Simulation summary

We ran rVV10 on rhombohedral BaSeSO₆ (R3, No. 146) (remark: doubtful) and found that its c lattice constant is 16.83 angstrom. We ran r2SCAN on trigonal Ga₃As₂Sb (P3m1, No. 156) (remark: doubtful: two programs disagree under PBEsol) and found that its c lattice constant is 10.11 angstrom. We ran r2SCAN on trigonal ordered CuS₀.₂₅Se₀.₂₅Te₀.₅ (P3m1, No. 156) ((10-10) plane strained biaxially by +2%) and found that its c lattice constant is 13.71 angstrom, its density ρ is 5.936 g cm⁻³, its mean nearest-neighbour (NN) spacing is 2.376 angstrom, its shortest Se–X distance (X in the first shell) is 2.325 angstrom, its maximum first-shell Se–neighbour separation r_max is 2.398 angstrom and its strain component in the direction normal to (10-10) is -2.970 %. When hexagonal W₃Te₄ (P6₃/m, No. 176) (uniaxial strain ε = +1.5% along [1-100]) is calculated with r2SCAN, the c lattice constant is 3.528 angstrom, the density ρ is 10.21 g cm⁻³, the mean nearest-neighbour (NN) spacing is 2.735 angstrom, the shortest Te–X distance (X in the first shell) is 2.728 angstrom, the maximum first-shell Te–neighbour separation r_max is 3.170 angstrom and the ⟨ε_⊥⟩ is -0.376 %. When orthorhombic TeO₃ (Pnnm, No. 58) is calculated with r2SCAN+D3(BJ) (remark: doubtful), the c lattice constant is 8.608 angstrom. We ran PBEsol on monoclinic KTl₂InF₄ (Pm, No. 6) (remark: doubtful) and found that its c lattice constant is 5.861 angstrom. When trigonal In₄NPAs₂ (P3m1, No. 156) ((10-10) plane strained biaxially by -1.5%) is calculated with r2SCAN, the c lattice constant is 13.27 angstrom, the density ρ is 5.660 g cm⁻³, the mean nearest-neighbour (NN) spacing is 2.422 angstrom, the shortest In–X distance (X in the first shell) is 2.154 angstrom, the maximum first-shell In–neighbour separation r_max is 2.620 angstrom and the strain component in the direction normal to (10-10) is 1.494 %. When BaCdIn3 (I-4m2) (+2% uniaxial strain along [100]) is calculated with r2SCAN, the c lattice constant is 12.25 angstrom, the density ρ is 6.640 g cm⁻³, the mean nearest-neighbour (NN) spacing is 3.072 angstrom, the shortest Ba–X distance (X in the first shell) is 3.762 angstrom, the maximum first-shell Ba–neighbour separation r_max is 3.962 angstrom and the ⟨ε_⊥⟩ is -0.511 %. When trigonal BTeF (P3m1, No. 156) is calculated with r2SCAN+D3(BJ) (remark: doubtful: two programs disagree under rev-vdW-DF2), the c lattice constant is 5.225 angstrom. We ran r2SCAN on rhombohedral ordered ZnS₀.₅Te₀.₅ (R3m, No. 160) ((10-10) plane strained biaxially by +3%) and found that its c lattice constant is 20.58 angstrom, its density ρ is 4.853 g cm⁻³, its mean nearest-neighbour (NN) spacing is 2.436 angstrom, its shortest Zn–X distance (X in the first shell) is 2.361 angstrom, its maximum first-shell Zn–neighbour separation r_max is 2.694 angstrom and its strain component in the direction normal to (10-10) is -2.147 %. When tetragonal YPd₅Te (P4/mmm, No. 123) is calculated with r2SCAN (remark: doubtful: two programs disagree under PBEsol), the c lattice constant is 7.345 angstrom. When monoclinic ZnN₆ (C2, No. 5) ((001) plane strained biaxially by -0.8%) is calculated with r2SCAN (remark: doubtful: two programs disagree under PBEsol), the c lattice constant is 7.229 angstrom and the shortest N–X distance (X in the first shell) is 1.133 angstrom.